crystal & space group & case & method & result \\
\hline
Ta$_3$CN$_2$ & Amm2 & under biaxial strain of -2.4% in the (001) plane & DFT (PBEsol) & electronic density of states near the Fermi level (within about 0.2 eV) 0.209 states/eV per atom; total energy per atom referenced to zero strain 27.65 meV atom⁻¹; mean biaxial stress (tension positive) -16.35 GPa \\
PbTi2ZrO6 & P4/mmm & - & r2SCAN meta-GGA & electronic density of states near the Fermi level (within about 0.2 eV) 0.542 states/eV per atom; spin polarisation of the electronic states near the Fermi level 69.26 %; largest local spin magnetic moment μ$_{spin}$ 0.455 Bohr magnetons \\
Zr$_4$CN$_3$ & Pm$\bar{3}$m & under biaxial strain of -3% in the (001) plane & rSCAN & electronic density of states near the Fermi level (within about 0.2 eV) 0.262 states/eV per atom \\
HfSi$_3$C$_2$Ge$_2$ & P3m1 & 12 GPa & DFT (PBE) & electronic density of states near the Fermi level (within about 0.2 eV) 0.249 states/eV per atom \\
hafnium niobium nitride (Hf$_4$NbN$_5$) & I4/mmm & - & BLYP & electronic density of states near the Fermi level (within about 0.2 eV) 0.295 states/eV per atom \\
CuZnS2 & P3m1 & +1% biaxial strain in the (0001) plane & WC & electronic density of states near the Fermi level (within about 0.2 eV) 0.468 states/eV per atom; mean Fermi velocity ⟨v$_F$⟩ 3.958 10⁵ m/s \\
Fe-Pd-Ni-Pt compound FePdNiPt & P4/mmm & under biaxial strain of +1.2% in the (001) plane & DFT (PBEsol) & electronic density of states near the Fermi level (within about 0.2 eV) 0.949 states/eV per atom; spin polarisation of the electronic states near the Fermi level -57.27 %; largest local spin magnetic moment μ$_{spin}$ 3.090 Bohr magnetons; total energy per atom referenced to zero strain 2.957 meV atom⁻¹; mean biaxial stress (tension positive) 3.000 GPa \\
niobium tungsten sulfide (NbW$_3$S$_8$) & - & two-dimensional (2D) nanosheet, uniaxially strained by +1.2% along a shortest lattice vector & DFT (PBE) & electronic density of states near the Fermi level (within about 0.2 eV) 0.293 states/eV per atom \\